Simulation summary

crystal & symmetry & functional & remark & bulk modulus [GPa] \\
\hline
Ta3MoSi2 & Fmm2 & PET-OMat-S (machine-learned potential) & - & 217 \\
vanadium tungsten nitride (VW3N4) & Imm2, #44 & SevenNet-l3i5 (machine-learned potential) & - & 289 \\
intermetallic PtNi2Cu3Al6 & I4mm, #107 & PBEsol & - & 156 \\
intermetallic Ag3Zn3Al & P63/m, #176 & PET-OMat-S (machine-learned potential) & - & 84 \\
Sc5GeS5 & C2/m, #12 & r²SCAN & - & 83 \\
Al3InN4 & Pm-3m & PBEsol & - & 235 \\
intermetallic AgCu & R-3m, #166 & PBEsol & - & 136 \\
Nb2Hf2CN3 & P2/m, #10 & PBEsol & - & 294 \\
intermetallic BaCuAg2In & I4mm, #107 & PET-OMat-S (machine-learned potential) & - & 47 \\
Ag2MgGeO4 & I-4, #82 & r²SCAN & doubtful: the cell is unstable against strain in DFT & 104 \\
Zn2PBr & I-42d, #122 & AM05 & - & 46 \\
tantalum titanium vanadium silicide (Ta3TiV4Si4) & I4mm, #107 & PET-MAD-S 1.6 (machine-learned potential) & - & 177 \\
Sc2SbS & Pnma, #62 & PET-MAD-S 1.6 (machine-learned potential) & - & 78 \\
zirconium tantalum carbide (Zr4TaC4) & I4/m, #87 & SevenNet-0 (machine-learned potential) & - & 202 \\
zirconium aluminum niobium carbide (ZrAlNb2C3) & Cm, #8 & r²SCAN & - & 192 \\
YZrSe3 & P21/m & PET-MAD-S 1.6 (machine-learned potential) & - & 66 \\
ZrTi3Mn2 & P4/mmm & r²SCAN & - & 139 \\
CaMnRuGe2 & I-4m2 & PBEsol & - & 106 \\
vanadium palladium nickel germanide (VPd2NiGe2) & P21/m, #11 & PBEsol & - & 176 \\
sodium samarium bromide (Na3SmBr6) & R-3, #148 & SevenNet-0 (machine-learned potential) & - & 16 \\
Ir4Sb3AsS4 & R3, #146 & PET-OMat-S (machine-learned potential) & - & 139 \\
intermetallic CoPt2Cu4 & Immm, #71 & MACE-MPA-0 (machine-learned potential) & - & 168 \\
CsAsS3 & Immm, #71 & PBEsol & - & 9 \\
InAlGa6SrBa & Imm2, #44 & PET-OMat-S (machine-learned potential) & - & 45 \\